DFT results

r2SCAN+rVV10 predicts that a free-standing (001) slab of antipolar orthorhombic (Pbca) ZrO2 with 6 cation layers (indexed on a 10.1 × 5.3 × 5.1 Å cell, at +3% biaxial strain, bare) (remark: not checked against measurements; the k-mesh can miss a band edge) has an ionisation energy (mean of both faces) of 7.96 eV, an electron affinity (mean of both faces) of 3.94 eV and a theoretical band gap (counting any surface states) of 4.0 eV.

r2SCAN+rVV10 predicts that a free-standing (-111) slab of monoclinic (P21/c) HfO2 with 5 cation layers (with 4 × (O replaced by 2 F) on each face per 44 Å² cell) (remark: not checked against measurements; the k-mesh can miss a band edge) has an ionisation energy (mean of both faces) of 10.00 eV, an electron affinity (mean of both faces) of 5.27 eV and a theoretical band gap (counting any surface states) of 4.7 eV.

r2SCAN+rVV10 predicts that a slab model of the tetragonal Hf0.5Zr0.5O2 (101) surface (P42/nmc, free-standing, 5 cation layers) (indexed on a 3.6 × 3.6 × 5.2 Å cell, Hf and Zr in alternate planes, with 1 × (O replaced by 2 F) on each face per 45 Å² cell) (remark: the same calculation in HSE06 missed its lab check; the k-mesh can miss a band edge) has an ionisation energy (from the bulk band edge, face with the higher vacuum level) of 8.43 eV and an ionisation energy (from the bulk band edge, face with the lower vacuum level) of 8.40 eV.

r2SCAN+rVV10 gives a free-standing (10-10) film of 6 cation layers cut from wurtzite (P63mc) AlN (at -2% biaxial strain, bare) (remark: the same calculation in HSE06 missed its lab check; the k-mesh can miss a band edge) an ionisation energy (from the bulk band edge, mean of both faces) of 6.17 eV.

one-shot HSE06 on r2SCAN+rVV10 orbitals and geometries gives an unsupported 6-cation-layer slab model of the rutile (P42/mnm) TiO2 (100) surface (2×2 cell, with 3 NH3 taken up on each face per 54 Å² cell) (remark: not checked against measurements; sensitive to the arrangement of H; the k-mesh can miss a band edge) an ionisation energy (mean of both faces) of 5.71 eV.